Simulation summary

Task: estimate the RPBE on r2SCAN geometries result for vacancy-assisted Nb migration in HfB2 (P6/mmm) (substituting for Hf, as a complex with a vacant Hf site) (remark: not checked against measurements; activation energies built on it missed their lab check).
Answer: migration barrier (within the (001) plane) 6.79 eV, upper bound on the migration barrier (in all three dimensions) 8.55 eV and top of the highest hop in which the guest moves (above the lowest guest-vacancy pair) 6.79 eV

Q: What does HSE give for migration of the Br interstitial in zircon-type ZrSiO4 (path: the lowest for long-range travel along one line, charge +1) (remark: not checked against measurements)?
A: The migration barrier is 0.25 eV.